First-principles data

- a-InGaZnO4 obtained at a quenching rate of 270 K ps⁻¹, In atom (bonded to 5 O; 3.46 Å from the defect) at interstitial H (charge -1; as a hydroxyl; nearest metals In at 2.7 Å, In at 2.8 Å, Ga at 3.2 Å, In at 3.5 Å and Zn at 3.5 Å): r2SCAN meta-GGA (remark: not checked against measurements; a learned potential made the glass; it may ionize in a larger cell; metals trap two of the electrons, and in HSE06 such forms are almost never as stable as charge +1; without the cell's charged background, about 0.2 eV higher per unit of positive charge; with the core hole its sign may differ) initial-state In 1s binding energy relative to the average for indium in the defect-free film -0.22 eV, initial-state In 1s core-level binding energy shift relative to the same atom in the defect-free structure 0.04 eV
- amorphous In-Ga oxide (In:Ga = 3:1), In atom (with a share of the trapped electrons; neighbours O at 2.15, 2.18, 2.21 and 2.29 Å; nearest metal In at 3.12 Å; 3.82 Å from the defect) at interstitial H (charge -1; as a hydroxyl; nearest metals In at 2.6 Å, In at 2.6 Å, In at 3.2 Å, Ga at 3.2 Å and In at 3.3 Å): r2SCAN meta-GGA (remark: not checked against measurements; a learned potential made the glass; it may ionize in a larger cell; metals trap two of the electrons, and in HSE06 such forms are almost never as stable as charge +1; without the cell's charged background, about 0.2 eV higher per unit of positive charge; with the core hole its sign may differ) initial-state In 1s binding energy relative to the average for indium in the defect-free film 0.42 eV, initial-state In 1s core-level binding energy shift relative to the same atom in the defect-free structure 0.06 eV
- non-crystalline In-Zn oxide of metal composition In:Zn = 5:1, In atom (bonded to 5 O; 3.64 Å from the defect) at interstitial H (charge +1; as a hydroxyl; nearest metals In at 2.6 Å, In at 2.7 Å, In at 2.9 Å, In at 3.0 Å and In at 3.2 Å): r2SCAN meta-GGA (remark: not checked against measurements; a learned potential made the glass; without the cell's charged background, about 0.2 eV higher per unit of positive charge; with the core hole its sign may differ) initial-state In 1s binding energy relative to the average for indium in the defect-free film 0.57 eV, initial-state In 1s core-level binding energy shift relative to the same atom in the defect-free structure -0.02 eV
- amorphous indium gallium zinc oxide with an atomic ratio of In:Ga:Zn = 4:1:1, In atom (bonded to 6 O and 1 H; to 6 O without the defect; 2.05 Å from the defect) at interstitial H (charge -1; as H on metal; nearest metals In at 1.7 Å, In at 2.1 Å, In at 3.1 Å, Ga at 3.2 Å and Ga at 3.4 Å): r2SCAN meta-GGA (remark: not checked against measurements; a learned potential made the glass; usually not the lowest form at this charge; without the cell's charged background, about 0.2 eV higher per unit of positive charge; with the core hole its sign may differ) initial-state In 1s binding energy relative to the average for indium in the defect-free film 0.21 eV, initial-state In 1s core-level binding energy shift relative to the same atom in the defect-free structure 0.10 eV
- amorphous indium gallium zinc oxide with an atomic ratio of In:Ga:Zn = 5:1:6, In atom (bonded to 5 O; to 6 O without the defect; 3.45 Å from the defect) at an O vacancy holding one H (charge +1; as H on metal; the missing O was bonded to 1 In, 1 Ga and 1 Zn; nearest metals Zn at 1.8 Å, Ga at 2.0 Å, In at 2.7 Å, Zn at 3.3 Å and Zn at 3.4 Å): r2SCAN meta-GGA (remark: not checked against measurements; a learned potential made the glass; without the cell's charged background, about 0.2 eV higher per unit of positive charge; with the core hole its sign may differ) initial-state In 1s binding energy relative to the average for indium in the defect-free film 0.01 eV, initial-state In 1s core-level binding energy shift relative to the same atom in the defect-free structure -0.01 eV
- non-crystalline In-Zn oxide of metal composition In:Zn = 2:1, In atom (bonded to 5 O and 1 H; to 6 O without the defect; 2.13 Å from the defect) at an O vacancy holding one H (charge +1; as H on metal; the missing O was bonded to 3 In and 1 Zn; nearest metals Zn at 1.8 Å, In at 2.1 Å, In at 2.3 Å, In at 2.6 Å and In at 3.4 Å): r2SCAN meta-GGA (remark: not checked against measurements; a learned potential made the glass; without the cell's charged background, about 0.2 eV higher per unit of positive charge; with the core hole its sign may differ) initial-state In 1s binding energy relative to the average for indium in the defect-free film -0.15 eV, initial-state In 1s core-level binding energy shift relative to the same atom in the defect-free structure 0.30 eV
- non-crystalline In-Zn oxide of metal composition In:Zn = 1:1, In atom (bonded to 5 O; to 6 O without the defect; 2.69 Å from the defect) at an O vacancy holding one H (charge +1; as H on metal; the missing O was bonded to 3 In and 1 Zn; nearest metals Zn at 1.9 Å, In at 2.2 Å, In at 2.6 Å, In at 2.7 Å and Zn at 2.7 Å): r2SCAN meta-GGA (remark: not checked against measurements; a learned potential made the glass; without the cell's charged background, about 0.2 eV higher per unit of positive charge; with the core hole its sign may differ) initial-state In 1s binding energy relative to the average for indium in the defect-free film -0.15 eV, initial-state In 1s core-level binding energy shift relative to the same atom in the defect-free structure 0.07 eV
- amorphous In2O3, In atom (bonded to 7 O; 3.60 Å from the defect) at an O vacancy holding one H (charge +1; as H on metal; the missing O was bonded to 3 In; nearest metals In at 1.9 Å, In at 2.0 Å, In at 2.9 Å, In at 3.6 Å and In at 3.7 Å): r2SCAN meta-GGA (remark: not checked against measurements; a learned potential made the glass; without the cell's charged background, about 0.2 eV higher per unit of positive charge; with the core hole its sign may differ) initial-state In 1s binding energy relative to the average for indium in the defect-free film -0.01 eV, initial-state In 1s core-level binding energy shift relative to the same atom in the defect-free structure -0.01 eV
- amorphous indium gallium zinc oxide with an atomic ratio of In:Ga:Zn = 2:1:2, In atom (bonded to 5 O; 3.92 Å from the defect) at an O vacancy holding one H (charge -1; as H on metal; the missing O was bonded to 3 In; nearest metals In at 2.1 Å, In at 2.1 Å, In at 2.2 Å, Ga at 3.3 Å and In at 3.3 Å): r2SCAN meta-GGA (remark: not checked against measurements; a learned potential made the glass; metals trap two of the electrons, and in HSE06 such forms are almost never as stable as charge +1; without the cell's charged background, about 0.2 eV higher per unit of positive charge; with the core hole its sign may differ) initial-state In 1s binding energy relative to the average for indium in the defect-free film 0.17 eV, initial-state In 1s core-level binding energy shift relative to the same atom in the defect-free structure -0.04 eV
- amorphous indium gallium zinc oxide with an atomic ratio of In:Ga:Zn = 2:1:1, In atom (bonded to 6 O; 2.61 Å from the defect) at interstitial H (charge +1; as a hydroxyl; nearest metals In at 2.6 Å, Ga at 2.6 Å, In at 2.6 Å, Ga at 2.6 Å and In at 2.9 Å): r2SCAN meta-GGA (remark: not checked against measurements; a learned potential made the glass; includes a lasting rearrangement of the glass; without the cell's charged background, about 0.2 eV higher per unit of positive charge; with the core hole its sign may differ) initial-state In 1s binding energy relative to the average for indium in the defect-free film -0.07 eV, initial-state In 1s core-level binding energy shift relative to the same atom in the defect-free structure 0.04 eV
- amorphous indium gallium zinc oxide with an atomic ratio of In:Ga:Zn = 1:2:1, In atom (bonded to 6 O; 3.85 Å from the defect) at an O vacancy (charge 0; the missing O was bonded to 1 In, 2 Ga and 1 Zn; nearest metals In at 1.4 Å, Ga at 1.8 Å, Zn at 2.5 Å, Ga at 2.5 Å and Ga at 3.5 Å): r2SCAN meta-GGA (remark: not checked against measurements; a learned potential made the glass; with the core hole its sign may differ) initial-state In 1s binding energy relative to the average for indium in the defect-free film -0.47 eV, initial-state In 1s core-level binding energy shift relative to the same atom in the defect-free structure 0.15 eV
- amorphous indium gallium zinc oxide with an atomic ratio of In:Ga:Zn = 1:1:2, In atom (bonded to 6 O; 3.68 Å from the defect) at an O vacancy holding one H (charge +1; as H on metal; the missing O was bonded to 1 In, 1 Ga and 2 Zn; nearest metals In at 2.0 Å, Zn at 2.3 Å, Zn at 2.4 Å, Ga at 2.7 Å and Zn at 3.5 Å): r2SCAN meta-GGA (remark: not checked against measurements; a learned potential made the glass; includes a lasting rearrangement of the glass; without the cell's charged background, about 0.2 eV higher per unit of positive charge; with the core hole its sign may differ) initial-state In 1s binding energy relative to the average for indium in the defect-free film -0.15 eV, initial-state In 1s core-level binding energy shift relative to the same atom in the defect-free structure 0.09 eV
- non-crystalline In-Ga oxide of metal composition In:Ga = 1:2, In atom (bonded to 5 O; 3.02 Å from the defect) at interstitial H (charge -1; as H on metal; nearest metals In at 1.8 Å, In at 2.0 Å, Ga at 2.8 Å, In at 3.0 Å and In at 3.6 Å): r2SCAN meta-GGA (remark: not checked against measurements; a learned potential made the glass; usually not the lowest form at this charge; includes a lasting rearrangement of the glass; without the cell's charged background, about 0.2 eV higher per unit of positive charge; with the core hole its sign may differ) initial-state In 1s binding energy relative to the average for indium in the defect-free film -0.07 eV, initial-state In 1s core-level binding energy shift relative to the same atom in the defect-free structure 0.07 eV
- amorphous indium gallium zinc oxide with an atomic ratio of In:Ga:Zn = 10:1:1, In atom (neighbours O at 2.04, 2.13, 2.19 and 2.38 Å; H at 1.73 Å; nearest metal Zn at 3.15 Å; 1.73 Å from the defect) at interstitial H (charge -1; as H on metal; nearest metals In at 1.7 Å, In at 2.2 Å, Zn at 2.3 Å, Zn at 3.4 Å and In at 3.5 Å): r2SCAN meta-GGA (remark: not checked against measurements; a learned potential made the glass; usually not the lowest form at this charge; includes a lasting rearrangement of the glass; without the cell's charged background, about 0.2 eV higher per unit of positive charge; with the core hole its sign may differ) initial-state In 1s binding energy relative to the average for indium in the defect-free film 0.38 eV, initial-state In 1s core-level binding energy shift relative to the same atom in the defect-free structure 0.02 eV
- amorphous indium gallium zinc oxide with an atomic ratio of In:Ga:Zn = 3:1:2, In atom (bonded to 6 O; 3.51 Å from the defect) at an O vacancy holding one H (charge +1; as H on metal; the missing O was bonded to 3 In and 1 Zn; nearest metals Zn at 1.8 Å, In at 2.1 Å, In at 2.5 Å, In at 2.6 Å and Zn at 3.6 Å): r2SCAN meta-GGA (remark: not checked against measurements; a learned potential made the glass; without the cell's charged background, about 0.2 eV higher per unit of positive charge; with the core hole its sign may differ) initial-state In 1s binding energy relative to the average for indium in the defect-free film 0.35 eV, initial-state In 1s core-level binding energy shift relative to the same atom in the defect-free structure -0.04 eV
- amorphous indium gallium zinc oxide with an atomic ratio of In:Ga:Zn = 4:2:3, In atom (bonded to 5 O; to 6 O without the defect; 2.44 Å from the defect) at an O vacancy (charge +2; the missing O was bonded to 2 In and 1 Zn; nearest metals Zn at 2.0 Å, In at 2.4 Å, In at 2.6 Å, In at 3.1 Å and Zn at 3.1 Å): r2SCAN meta-GGA (remark: not checked against measurements; a learned potential made the glass; without the cell's charged background, about 0.2 eV higher per unit of positive charge; with the core hole its sign may differ) initial-state In 1s binding energy relative to the average for indium in the defect-free film 0.31 eV, initial-state In 1s core-level binding energy shift relative to the same atom in the defect-free structure 0.24 eV
- non-crystalline In-Zn oxide of metal composition In:Zn = 1:5, In atom (bonded to 4 O and 1 H; to 5 O without the defect; 1.98 Å from the defect) at an O vacancy holding one H (charge +1; as H on metal; the missing O was bonded to 1 In and 4 Zn; nearest metals Zn at 1.8 Å, Zn at 2.2 Å, In at 2.2 Å, Zn at 2.6 Å and Zn at 2.7 Å): r2SCAN meta-GGA (remark: not checked against measurements; a learned potential made the glass; without the cell's charged background, about 0.2 eV higher per unit of positive charge; with the core hole its sign may differ) initial-state In 1s binding energy relative to the average for indium in the defect-free film 0.33 eV, initial-state In 1s core-level binding energy shift relative to the same atom in the defect-free structure -0.05 eV
- amorphous indium gallium zinc oxide with an atomic ratio of In:Ga:Zn = 3:2:1, In atom (bonded to 5 O; 3.87 Å from the defect) at an O vacancy (charge 0; the missing O was bonded to 2 In and 2 Ga; nearest metals In at 2.1 Å, In at 2.1 Å, Ga at 2.1 Å, Ga at 2.4 Å and In at 3.5 Å): r2SCAN meta-GGA (remark: not checked against measurements; a learned potential made the glass; with the core hole its sign may differ) initial-state In 1s binding energy relative to the average for indium in the defect-free film 0.26 eV, initial-state In 1s core-level binding energy shift relative to the same atom in the defect-free structure -0.03 eV
- amorphous indium gallium zinc oxide with an atomic ratio of In:Ga:Zn = 5:1:3, In atom (bonded to 5 O; 3.36 Å from the defect) at interstitial H (charge +1; as a hydroxyl; nearest metals Zn at 2.2 Å, Ga at 2.5 Å, In at 2.7 Å, In at 2.7 Å and In at 2.7 Å): r2SCAN meta-GGA (remark: not checked against measurements; a learned potential made the glass; the structure isn't a minimum in HSE06; without the cell's charged background, about 0.2 eV higher per unit of positive charge; with the core hole its sign may differ) initial-state In 1s binding energy relative to the average for indium in the defect-free film 0.07 eV, initial-state In 1s core-level binding energy shift relative to the same atom in the defect-free structure 0.20 eV
- amorphous indium gallium zinc oxide with an atomic ratio of In:Ga:Zn = 1:3:6, In atom (bonded to 6 O; 2.68 Å from the defect) at interstitial H (charge -1; as a hydroxyl; nearest metals Zn at 2.4 Å, Zn at 2.7 Å, In at 2.7 Å, In at 2.7 Å and In at 2.8 Å): r2SCAN meta-GGA (remark: not checked against measurements; a learned potential made the glass; metals trap two of the electrons, and in HSE06 such forms are almost never as stable as charge +1; includes a lasting rearrangement of the glass; without the cell's charged background, about 0.2 eV higher per unit of positive charge; with the core hole its sign may differ) initial-state In 1s binding energy relative to the average for indium in the defect-free film 0.21 eV, initial-state In 1s core-level binding energy shift relative to the same atom in the defect-free structure -0.23 eV
- amorphous indium gallium zinc oxide with an atomic ratio of In:Ga:Zn = 1:3:2, In atom (bonded to 5 O; 2.71 Å from the defect) at an O vacancy holding one H (charge +1; as H on metal; the missing O was bonded to 1 In and 2 Ga; nearest metals Ga at 1.9 Å, Ga at 1.9 Å, In at 2.7 Å, Zn at 3.4 Å and In at 3.5 Å): r2SCAN meta-GGA (remark: not checked against measurements; a learned potential made the glass; without the cell's charged background, about 0.2 eV higher per unit of positive charge; with the core hole its sign may differ) initial-state In 1s binding energy relative to the average for indium in the defect-free film 0.59 eV, initial-state In 1s core-level binding energy shift relative to the same atom in the defect-free structure 0.29 eV
- amorphous indium gallium zinc oxide with an atomic ratio of In:Ga:Zn = 3:1:1, In atom (bonded to 5 O; 3.58 Å from the defect) at an O vacancy holding one H (charge -1; as H on metal; the missing O was bonded to 3 In; nearest metals In at 1.8 Å, In at 1.9 Å, In at 2.1 Å, Ga at 3.5 Å and In at 3.7 Å): r2SCAN meta-GGA (remark: not checked against measurements; a learned potential made the glass; it may ionize in a larger cell; metals trap two of the electrons, and in HSE06 such forms are almost never as stable as charge +1; without the cell's charged background, about 0.2 eV higher per unit of positive charge; with the core hole its sign may differ) initial-state In 1s binding energy relative to the average for indium in the defect-free film -0.09 eV, initial-state In 1s core-level binding energy shift relative to the same atom in the defect-free structure 0.07 eV
- amorphous indium gallium zinc oxide with an atomic ratio of In:Ga:Zn = 2:1:3, In atom (bonded to 6 O; 3.96 Å from the defect) at interstitial H (charge -1; as H on metal; nearest metals Zn at 1.6 Å, Zn at 1.7 Å, In at 2.9 Å, In at 3.1 Å and Zn at 3.3 Å): r2SCAN meta-GGA (remark: not checked against measurements; a learned potential made the glass; usually not the lowest form at this charge; without the cell's charged background, about 0.2 eV higher per unit of positive charge; with the core hole its sign may differ) initial-state In 1s binding energy relative to the average for indium in the defect-free film 0.03 eV, initial-state In 1s core-level binding energy shift relative to the same atom in the defect-free structure -0.25 eV
- amorphous indium gallium zinc oxide with an atomic ratio of In:Ga:Zn = 1:4:1, In atom (bonded to 5 O; to 6 O without the defect; 2.50 Å from the defect) at an O vacancy holding one H (charge +1; as H on metal; the missing O was bonded to 1 In and 2 Ga; nearest metals Ga at 1.9 Å, In at 2.5 Å, Ga at 2.9 Å, Ga at 2.9 Å and Ga at 3.3 Å): r2SCAN meta-GGA (remark: not checked against measurements; a learned potential made the glass; without the cell's charged background, about 0.2 eV higher per unit of positive charge; with the core hole its sign may differ) initial-state In 1s binding energy relative to the average for indium in the defect-free film 0.02 eV, initial-state In 1s core-level binding energy shift relative to the same atom in the defect-free structure 0.29 eV
- non-crystalline In-Ga oxide of metal composition In:Ga = 2:1, In atom (bonded to 6 O; 3.23 Å from the defect) at interstitial H (charge -1; as H on metal; nearest metals In at 1.9 Å, In at 1.9 Å, Ga at 2.5 Å, Ga at 2.6 Å and In at 3.2 Å): r2SCAN meta-GGA (remark: not checked against measurements; a learned potential made the glass; usually not the lowest form at this charge; includes a lasting rearrangement of the glass; without the cell's charged background, about 0.2 eV higher per unit of positive charge; with the core hole its sign may differ) initial-state In 1s binding energy relative to the average for indium in the defect-free film -0.50 eV, initial-state In 1s core-level binding energy shift relative to the same atom in the defect-free structure -0.34 eV
- amorphous indium gallium zinc oxide with an atomic ratio of In:Ga:Zn = 2:2:1, In atom (bonded to 6 O; 2.64 Å from the defect) at interstitial H (charge -1; as H on metal; nearest metals Ga at 1.5 Å, Ga at 2.5 Å, In at 2.6 Å, In at 3.0 Å and In at 3.1 Å): r2SCAN meta-GGA (remark: not checked against measurements; a learned potential made the glass; usually not the lowest form at this charge; includes a lasting rearrangement of the glass; without the cell's charged background, about 0.2 eV higher per unit of positive charge; with the core hole its sign may differ) initial-state In 1s binding energy relative to the average for indium in the defect-free film -0.04 eV, initial-state In 1s core-level binding energy shift relative to the same atom in the defect-free structure -0.11 eV
- non-crystalline In-Ga oxide of metal composition In:Ga = 1:1, In atom (bonded to 5 O; 2.78 Å from the defect) at interstitial H (charge +1; as a hydroxyl; nearest metals In at 2.7 Å, In at 2.7 Å, Ga at 2.8 Å, In at 2.8 Å and In at 2.9 Å): r2SCAN meta-GGA (remark: not checked against measurements; a learned potential made the glass; includes a lasting rearrangement of the glass; without the cell's charged background, about 0.2 eV higher per unit of positive charge; with the core hole its sign may differ) initial-state In 1s binding energy relative to the average for indium in the defect-free film -0.27 eV, initial-state In 1s core-level binding energy shift relative to the same atom in the defect-free structure 0.21 eV